Simulation summary

1. monoclinic ZrO2 in P21/c, Ga incorporated on the Zr sublattice (GaZr), charge 0, spin 1/2, about C1 symmetry, nucleus: Zr with 7 O at 2.05 to 2.29 Å, 2.29 Å from the atom with the most spin: PBEsol on HSE06 geometries (remark: a lower, rearranged state exists; the isotropic part lacks core polarization) axial ⁹¹Zr hyperfine coupling b (A∥ = a + 2b) 0.41 MHz